Computed values

Calculations on ZnGa<sub>2</sub>SSe<sub>3</sub> in P1, no. 1 with PBEsol+D3(BJ) yield a theoretical band gap of 1.70 eV.
Calculations on CaO2 in C2/c (+3% uniaxial strain along [010], other dimensions held) with WC yield a theoretical band gap of 3.07 eV.